DFT results

CuAl3 (space group P-3m1) | r²SCAN | length of lattice vector a 2.799 Å | unit cell dimension c 34.58 Å
Rh3Ga(1 1 1) slab (space group Pm-3m), 10.9 Å film | HSE12s | calculated E_g 0.0 eV
Sr2SnSb2 (space group P4/mbm), (100) surface, 12.3 Å film | r²SCAN+SOC | vacuum work function 2.9 eV
AgCdGaTe3(0 1 0) slab (space group Cm), 4.4 Å film | r²SCAN | conduction band minimum below the vacuum level 3.2 eV
MgZn3S4 (space group P3m1), Bi_S center (site 8 of 8), 12.5% Bi | SCAN+rVV10 | calculated energy of the lowest unoccupied state relative to the highest occupied state 0.000 eV
FeTeO3F(0 0 1) slab (space group P21/c), 18.5 Å film | PET-OMat-S (machine-learned potential) (remark: not the ground state) | γ_surf 1.2 J/m2
PbReF6 (space group R-3) | r²SCAN+rVV10 | largest atomic spin magnetic moment 1.767 Bohr magnetons
Hf11ZrFe2Ni2 (space group Amm2) | PET-OMat-S (machine-learned potential) | arithmetic mean of the Voigt and Reuss shear moduli 48.29 GPa | VRH Young's modulus 127.3 GPa | highest Gamma-point phonon wavenumber of the calculated cell 160.2 cm^-1 | formation energy referenced to the I4/mmm phases of Hf6FeNi and Zr6FeNi -2.438 meV/atom | VRH Poisson's ratio 0.318 | longitudinal sound velocity v_l (polycrystalline) 3.803 km s⁻¹
Bi2S3 (space group P-1), neutral S vacancy (4-fold site), 30-atom cell, S-rich | r²SCAN+D4 | energy of formation 1.7 eV
lithium aluminum selenide(0 1 0) slab (space group Pna21), 16.5 Å film | PBEsol | γ_surf 0.5 J/m2
MgRuNiAl(1 1 0) slab (space group F-43m), 12.6 Å film | HSE12 (remark: doubtful: it includes the strain energy of another functional's geometry) | γ_surf 2.0 J/m2
SrSbO2Cl(1 1 0) slab (space group P21/m), 10.5 Å film | HSE06 | average nearest-neighbor distance 2.258 Å | film thickness measured between the outermost atomic centers 9.828 Å | shortest nearest-neighbor distance 1.912 Å